DFT results

DFT-r2SCAN gives calcium vanadium nitride (Ca<sub>3</sub>VN<sub>3</sub>) (space group Cmcm, #63) (T = 300 K) a frequency at which the normalised accumulated lattice thermal conductivity reaches 50% of 74 cm^-1 and a frequency at which the normalised accumulated lattice thermal conductivity reaches 90% of 229 cm^-1.
DFT-r2SCAN predicts that Gd2WO6 (space group P212121) (at 300 K) has a frequency at which the normalised accumulated lattice thermal conductivity reaches 50% of 42 cm^-1 and a frequency at which the normalised accumulated lattice thermal conductivity reaches 90% of 103 cm^-1.